Calculated properties

Formula  Space group  Case  Theory  Remark  Result
potassium hexafluorobismuthate  P312  -  DFT-PBEsol  -  bulk modulus B_0 9 GPa
TiY2CaO6  R3  on the lattice of CaIn2TiO6  DFT-r2SCAN  without LO-TO splitting  highest optical phonon frequency at Γ 700 1/cm
AlGaSc2N4  P4/mmm  -2.4% biaxial strain in the (001) plane  DFT-r2SCAN  -  strain energy per atom 18.18 meV atom⁻¹; average in-plane normal stress (+ tensile, − compressive) -12.22 GPa
CdPbSTe  Pmm2  -  PET-OMAD-S (machine-learned potential)  -  lowest q = 0 optical phonon frequency ν_opt (minus sign if imaginary) 38.29 1/cm
AuSr2  Cmce  on the lattice of Ba2Au  DFT-PBEsol  without LO-TO splitting  highest optical phonon frequency at Γ 99 1/cm
BaB2SiTe6  P1  -  DFT-r2SCAN  without LO-TO splitting  highest optical phonon frequency at Γ 553 1/cm
NbV3Hf2N6  P-6m2  -  DFT-PBEsol  -  density of states within about 0.4 eV of the Fermi energy 0.419 states/eV per atom; G_VRH 172.7 GPa; Young's modulus (Voigt–Reuss–Hill average) 436.9 GPa; elastic stiffness coefficient c11 563.4 GPa; elastic stiffness coefficient c12 177.8 GPa; elastic stiffness coefficient c13 163.2 GPa
Cd2Ca2SiGe  Imma  -  PET-OMat-S (machine-learned potential)  -  polycrystalline transverse sound velocity 2.463 km s⁻¹; θ_D from the mean sound velocity 282.3 K